## PaSiO4 [I41/amd, No. 141]
r²SCAN results
E_f: -3.41 eV atom⁻¹